DFT results

According to r2SCAN+U, TiNiTeO6 (#163) has a B_0 of 150 GPa.

At the DFT-r2SCAN level, P2-CoNaO2 shows a B_0 of 159 GPa.